With EAM (force field), we obtain for TiMo4Al3 (I4/mmm) a softest optical mode frequency at q = 0 (negative if unstable) of 76.94 cm⁻¹.

Calculations on trigonal Cd1 O3 Zn2 (P3m1, No. 156) with PBEsol yield a softest optical mode frequency at q = 0 (negative if unstable) of 46.95 cm⁻¹.

With r2SCAN, we obtain for monoclinic Cr1 W2 (C2/m, No. 12) a softest optical mode frequency at q = 0 (negative if unstable) of 124.6 cm⁻¹.

With PBEsol, we obtain for cubic Lu1 O6 P1 Sr2 (Fm-3m, No. 225) (initial space group C2/m) a softest optical mode frequency at q = 0 (negative if unstable) of 51.64 cm⁻¹, an average high-frequency dielectric constant of 4.157, a n∞ (orientational average) of 2.039 and a birefringence Δn (ne − no) of 0.000.

With PET-MAD-S 1.6 (machine-learned potential), we obtain for monoclinic Ge3 Mo1 Si1 Ti1 (C2, No. 5) (-2.25% equibiaxial strain in (010)) a softest optical mode frequency at q = 0 (negative if unstable) of 130.9 cm⁻¹.

Calculations on hexagonal Al3 Ir2 La1 (P6/mmm, No. 191) with PBEsol yield a softest optical mode frequency at q = 0 (negative if unstable) of 79.07 cm⁻¹, a phonon-limited in-plane resistivity ρab at 300 K of 46.08 μΩ·cm, a 300 K lattice-scattering resistivity along c of 8.323 μΩ·cm, a λep of 0.442 and a mean free path le of conduction electrons at 300 K of 9.505 nm.

With r2SCAN+D3(BJ), we obtain for Sn3SeS5 (P3m1) (+0.75% biaxial strain in the (0001) plane) a softest optical mode frequency at q = 0 (negative if unstable) of 21.67 cm⁻¹.

Calculations on monoclinic Al3 As4 Ga1 In2 P2 (Cm, No. 8) (under 1 GPa) with PBEsol yield a softest optical mode frequency at q = 0 (negative if unstable) of 32.91 cm⁻¹.

With PBEsol, we obtain for trigonal Ga5 In1 P5 Sb1 (P3m1, No. 156) (+2.4% (0001) biaxial strain, out-of-plane dimension fixed) a softest optical mode frequency at q = 0 (negative if unstable) of 36.23 cm⁻¹.

Calculations on tetragonal B1 Cl1 (P42/nmc, No. 137) with rVV10 yield a softest optical mode frequency at q = 0 (negative if unstable) of 31.32 cm⁻¹.

Calculations on tetragonal Bi2 La1 Pd1 (P4/nmm, No. 129) with PET-OMat-S (machine-learned potential) yield a softest optical mode frequency at q = 0 (negative if unstable) of -26.14 cm⁻¹.

With HSE06, we obtain for BaPdSiGe2 (I4mm) a softest optical mode frequency at q = 0 (negative if unstable) of 109.7 cm⁻¹.